With rVV10, we obtain for Heusler MgPd2In a softest optical mode frequency at q = 0 (negative if unstable) of 103.0 cm^-1.